| compound | space group | case | functional | remark | ΔH_f (E_F = E_VBM + E_g/2) [eV] |
|---|---|---|---|---|---|
| tetragonal Ru₂Ge₃ | - | Ru monovacancy, Wyckoff site 2a, (x, y, z) = (0, 0, 0.25), atomic chemical potentials minimizing the defect formation energy | r2SCAN with HSE06 band edges | further charges may be stable | 2.09 |
| GaAlN2 | I-42d | interstitial N, in the growth that favours it most | r2SCAN with HSE06 band edges | further charges may be stable | 5.77 |
| Sr4Se3S | P4/mmm | S on Se's site, site 2g at 0 0 0.25, in the growth that favours it most | r2SCAN+rVV10 with HSE06 band edges | - | 0.04 |
| ZnLa₂BaO₅ | I4/mcm | La on the Zn site, growth conditions giving the lowest defect formation energy | r2SCAN with HSE06 band edges | further charges may be stable | 2.46 |
| BiAgF₄ | P4/mmm | F monovacancy, growth conditions giving the lowest defect formation energy | r2SCAN with HSE06 band edges | - | 1.29 |
| Cd2ZnTe2Se | Cmc21 | Te vacancy, in the growth that favours it most | r2SCAN+rVV10 with HSE06 band edges | - | 1.55 |
| Au₂Se₄O₁₁ | C2/c | Sm substitutional on Au, 4c site (0.25, 0.25, 0), in equilibrium with the host's decomposition products | r2SCAN with HSE06 band edges | - | 1.02 |
| MoIn₂O₆ | P4₂/mnm | O monovacancy, 4f position, fractional coordinates 0.28, 0.28, 0, optimal growth conditions for forming this defect | r2SCAN with HSE06 band edges | further charges may be stable | -1.42 |